With r2SCAN+rVV10, we obtain for the etch step (*O)2SiF2 + HF(g) + H2O(g) → (*O)SiF3 + *OH + H2O(g) (HF breaking the Si-O back bond, with H2O as the proton's relay; once the site has reacted with 1 HF) on α-cristobalite SiO2(101) slab with a surface concentration of 4.9 F atoms per nm² (cell area 1.63 nm²) (remark: this method missed its lab check on barriers) an activation barrier (from the adsorbed state) of 0.65 eV, a transition-state energy (relative to the separated reactants) of -0.28 eV and a reverse barrier (from the adsorbed products) of 0.51 eV.
Calculations on brookite TiO2 with 1 substitutional Ca_Ti and 1 V_O in 8 formula units (lowest-energy config. found, stress σ = 0) with GGA-PBEsol (remark: the same calculation in r2SCAN+rVV10 missed its lab check; the brookite cell is partly reconstructed; these methods wrongly put other TiO2 phases below rutile; the brookite cell's phonons weren't tested) yield an energy relative to the rutile phase of -44.9 meV per formula unit.